Calculated properties

compound & system & functional & remark & result \\
\hline
amorphous In-Zn oxide (In:Zn = 1:2) & Zn atom (bonded to 4 O at 1.94 to 2.00 Å), defect-free, quenched sample 4 & LAK on r2SCAN geometries & such values missed their lab check; a learned potential made the glass & ⁶⁷Zn quadrupole coupling constant (C_Q) 18.8 MHz \\
amorphous gallium zinc oxide with an atomic Ga:Zn ratio of 1:5 & Zn atom (bonded to 4 O; to 5 O without the defect; 2.44 Å from the defect) at interstitial H (charge -1; as H on metal; nearest metals Zn at 1.6 Å, Zn at 1.7 Å, Zn at 2.4 Å, Zn at 2.4 Å and Zn at 3.0 Å) & DFT (r2SCAN) & such values missed their lab check; a learned potential made the glass; usually not the lowest form at this charge & ⁶⁷Zn quadrupole coupling constant (C_Q) 26.4 MHz; quadrupole asymmetry parameter η 0.59 \\
amorphous indium zinc oxide with an atomic In:Zn ratio of 1:5 & Zn atom (neighbours O at 1.96, 1.97 and 1.97 Å; H at 1.63 Å; nearest metal Zn at 2.86 Å; 1.63 Å from the defect) at interstitial H (charge -1; as H on metal; nearest metals Zn at 1.6 Å, In at 1.9 Å, Zn at 2.2 Å, Zn at 3.1 Å and In at 3.2 Å) & LAK on r2SCAN geometries & such values missed their lab check; a learned potential made the glass; usually not the lowest form at this charge; includes a lasting rearrangement of the glass & ⁶⁷Zn quadrupole coupling constant (C_Q) 15.7 MHz; quadrupole asymmetry parameter η 0.82 \\
amorphous Ga-Zn oxide (Ga:Zn = 1:2) & Zn atom (bonded to 4 O; 3.21 Å from the defect) at an O vacancy holding one H (charge -1; as H on metal; the missing O was bonded to 4 Zn; nearest metals Zn at 1.8 Å, Zn at 1.8 Å, Zn at 2.0 Å, Zn at 2.2 Å and Ga at 3.1 Å) & HSE06 on r2SCAN geometries & such values missed their lab check; a learned potential made the glass; it may ionize in a larger cell; metals trap two of the electrons, and in HSE06 such forms are almost never as stable as charge +1 & ⁶⁷Zn quadrupole coupling constant (C_Q) 30.5 MHz \\
amorphous In-Zn oxide (In:Zn = 2:1) & Zn atom (bonded to 4 O; 3.72 Å from the defect) at an O vacancy with one H 3.7 Å away (charge -1; as H on metal; the missing O was bonded to 1 In and 2 Zn; the metals nearest to the vacant site are Zn at 1.7 Å, In at 1.8 Å, Zn at 1.8 Å, Zn at 3.0 Å and In at 3.4 Å) & DFT (r2SCAN) & such values missed their lab check; a learned potential made the glass; it may ionize in a larger cell; metals trap two of the electrons, and in HSE06 such forms are almost never as stable as charge +1 & ⁶⁷Zn quadrupole coupling constant (C_Q) 20.1 MHz; quadrupole asymmetry parameter η 0.34 \\
amorphous In-Ga-Zn oxide (In:Ga:Zn = 1:3:6) & Zn atom (bonded to 4 O; 3.48 Å from the defect) at interstitial H (charge -1; as H on metal; nearest metals Zn at 1.6 Å, Zn at 1.7 Å, Zn at 2.9 Å, Zn at 3.1 Å and Zn at 3.2 Å) & HSE06 on r2SCAN geometries & such values missed their lab check; a learned potential made the glass; usually not the lowest form at this charge; includes a lasting rearrangement of the glass & ⁶⁷Zn quadrupole coupling constant (C_Q) 12.2 MHz \\
amorphous gallium zinc oxide with an atomic Ga:Zn ratio of 2:1 & Zn atom (bonded to 3 O; to 4 O without the defect; 1.66 Å from the defect) at an O vacancy (charge 0; the missing O was bonded to 2 Ga and 1 Zn; nearest metals Ga at 1.4 Å, Zn at 1.7 Å, Ga at 1.8 Å, Zn at 3.3 Å and Ga at 3.5 Å) & DFT (r2SCAN) & such values missed their lab check; a learned potential made the glass & ⁶⁷Zn quadrupole coupling constant (C_Q) 14.2 MHz; quadrupole asymmetry parameter η 0.87 \\
amorphous gallium zinc oxide with an atomic Ga:Zn ratio of 1:1 & Zn atom (bonded to 4 O; 3.80 Å from the defect) at interstitial H (charge -1; as H on metal; nearest metals Zn at 1.6 Å, Zn at 1.8 Å, Ga at 3.1 Å, Ga at 3.2 Å and Zn at 3.3 Å) & DFT (r2SCAN) & such values missed their lab check; a learned potential made the glass; usually not the lowest form at this charge & ⁶⁷Zn quadrupole coupling constant (C_Q) 22.0 MHz; quadrupole asymmetry parameter η 0.27 \\
amorphous phase of In-Ga-Zn-O with 2:1:3 cation stoichiometry & Zn atom (bonded to 4 O; 3.11 Å from the defect) at interstitial H (charge +1; as a hydroxyl; nearest metals In at 2.5 Å, In at 2.7 Å, In at 2.8 Å, Zn at 2.9 Å and Zn at 3.1 Å) & LAK on r2SCAN geometries & such values missed their lab check; a learned potential made the glass & ⁶⁷Zn quadrupole coupling constant (C_Q) 17.6 MHz \\
amorphous InGaZnO4 & Zn atom (bonded to 4 O; 3.75 Å from the defect) at an O vacancy holding one H (charge -1; as H on metal; the missing O was bonded to 2 Ga and 1 Zn; nearest metals Ga at 1.5 Å, Ga at 1.5 Å, Zn at 2.0 Å, Zn at 3.8 Å and In at 3.8 Å) & DFT (r2SCAN) & such values missed their lab check; a learned potential made the glass; metals trap two of the electrons, and in HSE06 such forms are almost never as stable as charge +1 & ⁶⁷Zn quadrupole coupling constant (C_Q) 26.1 MHz; quadrupole asymmetry parameter η 0.81 \\
amorphous indium zinc oxide with an atomic In:Zn ratio of 1:3 & Zn atom (with a share of the trapped electrons; neighbours O at 1.92, 1.99 and 2.13 Å; nearest metal Zn at 2.39 Å; 1.83 Å from the defect) at an O vacancy with one H 3.9 Å away (charge -1; as H on metal; the missing O was bonded to 1 In and 3 Zn; the metals nearest to the vacant site are Zn at 1.5 Å, Zn at 1.7 Å, Zn at 1.8 Å, Zn at 2.6 Å and Zn at 2.9 Å) & DFT (r2SCAN) & such values missed their lab check; a learned potential made the glass; metals trap two of the electrons, and in HSE06 such forms are almost never as stable as charge +1 & ⁶⁷Zn quadrupole coupling constant (C_Q) 24.8 MHz; quadrupole asymmetry parameter η 0.67 \\
amorphous phase of In-Ga-Zn-O with 1:2:1 cation stoichiometry & Zn atom (bonded to 4 O; 3.72 Å from the defect) at interstitial H (charge +1; as a hydroxyl; nearest metals In at 2.6 Å, Zn at 2.7 Å, In at 2.8 Å, Zn at 2.9 Å and In at 3.0 Å) & LAK on r2SCAN geometries & such values missed their lab check; a learned potential made the glass & ⁶⁷Zn quadrupole coupling constant (C_Q) 21.1 MHz \\
amorphous In-Ga-Zn oxide (In:Ga:Zn = 3:1:1) & Zn atom (bonded to 4 O; 2.51 Å from the defect) at interstitial H (charge -1; as a hydroxyl; nearest metals Zn at 2.5 Å, In at 2.6 Å, In at 2.6 Å, Ga at 2.6 Å and In at 2.9 Å) & HSE06 on r2SCAN geometries & such values missed their lab check; a learned potential made the glass; metals trap two of the electrons, and in HSE06 such forms are almost never as stable as charge +1; includes a lasting rearrangement of the glass & ⁶⁷Zn quadrupole coupling constant (C_Q) -25.0 MHz \\
amorphous indium zinc oxide with an atomic In:Zn ratio of 1:1 & Zn atom (bonded to 4 O; to 5 O without the defect; 2.54 Å from the defect) at an O vacancy (charge +2; the missing O was bonded to 2 In and 2 Zn; nearest metals Zn at 2.1 Å, In at 2.3 Å, Zn at 2.5 Å, In at 3.0 Å and In at 3.6 Å) & LAK on r2SCAN geometries & such values missed their lab check; a learned potential made the glass; includes a lasting rearrangement of the glass & ⁶⁷Zn quadrupole coupling constant (C_Q) 18.9 MHz \\
amorphous indium zinc oxide with an atomic In:Zn ratio of 5:1 & Zn atom (bonded to 4 O; 3.06 Å from the defect) at an O vacancy holding one H (charge +1; as H on metal; the missing O was bonded to 3 In; nearest metals In at 2.1 Å, In at 2.3 Å, In at 2.4 Å, Zn at 3.1 Å and In at 3.8 Å) & DFT (r2SCAN) & such values missed their lab check; a learned potential made the glass & ⁶⁷Zn quadrupole coupling constant (C_Q) -20.5 MHz; quadrupole asymmetry parameter η 0.48 \\
amorphous phase of In-Ga-Zn-O with 1:1:2 cation stoichiometry & Zn atom (bonded to 4 O; 2.59 Å from the defect) at interstitial H (charge -1; as a hydroxyl; nearest metals Zn at 2.4 Å, Zn at 2.5 Å, Zn at 2.6 Å, Zn at 2.7 Å and In at 2.8 Å) & DFT (r2SCAN) & such values missed their lab check; a learned potential made the glass; it may ionize in a larger cell; metals trap two of the electrons, and in HSE06 such forms are almost never as stable as charge +1 & ⁶⁷Zn quadrupole coupling constant (C_Q) 21.7 MHz; quadrupole asymmetry parameter η 0.57 \\